Compound	System	Theory	Remark	Result
an O vacancy near the interface of SiO2 on Si0.5Ge0.5(001) strained to Si	0.9 Å into the Si0.5Ge0.5 from interface 1, total charge 0, reaction: Si-Si + H2O → Si-OH + H-Si	RPBE	one path at one site in one model; the bonds that change differ from those named; not checked against measurements	reverse barrier 1.30 eV
H-Ge(111) surface with each top Ge atom singly terminated	etch step (*Ge)GeH3 + *Ge-H → *Ge + *Ge + GeH4(g) (GeH4 leaving, with a neighbour's H; once the site has reacted with 2 H2), cell area 1.25 nm²	RPBE//r²SCAN+rVV10	r2SCAN+rVV10 missed its lab check on barriers; may include the relief of strain in an etched pit	activation energy of the reverse reaction starting from the adsorbed products 0.83 eV
Si(100)-(2×1) slab fully Cl-capped at the dimers, one Cl per dimer atom	etch step F(g) → F (on its neighbour Si), with the surface's Si-Si (the named bond) parted (the first reaction of F• near the Si-Si dimer bond of (*Si)2(*SiCl)SiCl), 1.18 nm² supercell	r²SCAN+rVV10	this method missed its lab check on barriers; a barrierless path may exist; a lower path may exist; another bond may react more easily; its electronic state is in doubt; semilocal DFT tends to lower or remove radicals' barriers; the etchant has already bound at the start; the saddle covers only part of the step; the saddle may be that of another motion	reverse barrier 1.37 eV
clean α-quartz SiO2(0001) with its dangling bonds closed by Si-O-Si linkages	reaction SiH(NMe2)3 → SiH(NMe2)2* + NMe2* (dissociative adsorption), cell area 1.44 nm²	RPBE//r²SCAN+rVV10	r2SCAN+rVV10 missed its lab check on barriers; another bond may react more easily; may be largely strain	reverse barrier 0.22 eV